Calculated properties

rutile titania, (H_i–H_i) defect complex, charge 0, spin 1, about C1 symmetry, nucleus: Ti with 6 O at 1.98 to 2.04 Å, with the most spin | PBEsol on HSE06 geometries (remark: hardly checked against measurements for such a metal; the orbital term is left out, and may be large) | titanium-47 axial hyperfine parameter b, defined by A∥ = a + 2b 3.25 MHz
ordered Hf0.5Zr0.5O2 in Pc, no. 7, Ti_Hf, polar orthorhombic phase, Hf and Zr in alternate (001) planes, charge -2, spin 1, about C1 symmetry, nucleus: Ti with 7 O at 2.15 to 2.41 Å, part of the defect and with the most spin | PBEsol on HSE06 geometries (remark: transition-metal guests' couplings missed their lab check; the orbital term is left out, and may be large) | titanium-47 axial hyperfine parameter b, defined by A∥ = a + 2b -1.84 MHz
monoclinic zirconium oxide, Ti_Zr, charge -2, spin 1, about C1 symmetry, nucleus: Ti with 7 O at 2.15 to 2.35 Å, part of the defect and with the most spin | r2SCAN on HSE06 geometries (remark: transition-metal guests' couplings missed their lab check; the orbital term is left out, and may be large; in a test radical the isotropic part was over 25% off the all-electron value) | titanium-47 axial hyperfine parameter b, defined by A∥ = a + 2b -2.74 MHz